compound; symmetry; theory; result
titanium silicide Ti5Si; No. 65; DFT-r2SCAN; magnetic moment per atom 0.0 μ_B/atom
lanthanum iron nickel silicide LaFeNiSi2; No. 119; DFT-r2SCAN; "dNN(Fe–Si) 2.34 Å; dNN(Ni–Si) 2.34 Å; dNN(La–Si) 3.20 Å"